We ran PBEsol on HSE06 geometries on Ta on Hf's site next to Zr on Hf's site in monoclinic HfO2 (P21/c) (charge -1, spin 1, about C1 symmetry, nucleus: Hf with 7 O at 2.06 to 2.24 Å, 4.04 Å from the atom with the most spin) (remark: hardly checked against measurements for such a metal; the isotropic part lacks core polarization) and found that its A$_{iso}$(¹⁷⁷Hf) is 4.91 MHz and its ¹⁷⁷Hf dipolar HFC A$_{dip}$ (A∥ = A$_{iso}$ + 2A_dip) is 0.42 MHz.